Simulation summary

## MnP-type PdSi (#62), dilute limit of Tc doping
r²SCAN results
ΔH_sol(Tc on Pd site): -1.13 eV
solution energy of Tc on the Pd site at saturation: 0.43 eV
volume change per Tc atom substituting for Pd: -1.5 Å³
Tc_Pd–vacancy binding energy: -0.60 eV